DFT results

We ran rev-vdW-DF2 on Pd on the Ir site (Pd_Ir) in CaZrIr₄Si₄ (space group P4/mmm) (site fraction 1/12) and found that its density of states N(E) averaged over approximately EF ± 0.4 eV is 0.331 states/eV per atom. When Ag substituting for Zn (site 6 of 6) in CdZn3S2Te2 (space group Cm) (1 in 12) is calculated with r2SCAN+D3(BJ)-ATM, the energy of substitution is 1.1 eV. When the (100) surface of SrCu4Ga4 (space group I4/m) (8.3 Å film) is calculated with HISS, the WF is 4.1 eV. We ran rev-vdW-DF2 on the (112̄0) surface of Ti₃TaC₂N₂ (space group R3̄m) (film 4.6 angstroms in thickness) (remark: doubtful: it includes the strain energy of another functional's geometry) and found that its surface energy per unit area is 3.6 J/m2. When the (001) surface of MgTi4N5 (space group Immm) (22.4 Å film) is calculated with SevenNet-l3i5 (machine-learned potential), the surface energy per unit area is 2.5 J/m2. We ran HSE06 hybrid DFT on neutral antisite Sr on the Ba sublattice (Sr_Ba) in Ba₂SrNBi (space group P4/mmm) (30-site supercell) and found that its theoretical ε(lowest unoccupied) − ε(highest occupied) is 0.280 eV. When the (11-20) surface of Ta3Cu2Al3 (space group P3m1) (10.9 Å film) is calculated with DFT (PBEsol), the surface energy per unit area is 1.8 J/m2. When Mg3RhGa2 (space group Immm) is calculated with WC (remark: doubtful: it includes the strain energy of another functional's geometry), the E_f is -0.3 eV atom⁻¹. When PbSn₃Te₂Se₂ (space group Cmmm) is calculated with PBEsol0, the theoretical band gap is 0.9 eV. When a neutral Ga vacancy (site 1 of 3) in Sr3Ag2Ga7 (space group C2/m) (36-atom cell) is calculated with HSE06 hybrid DFT, the density of states N(E) averaged over approximately EF ± 0.4 eV is 0.352 states/eV per atom. When FeSc₂SiGe (space group Imm2) is calculated with DFT (PBEsol), the theoretical band gap is 0.0 eV. When the (101̄0) surface of Y₃PtPd₂In₃ (space group P6̄2m) (film 19.7 angstroms in thickness) is calculated with r2SCAN+SOC (remark: doubtful: it includes the strain energy of another functional's geometry), the surface energy per unit area is 1.3 J/m2.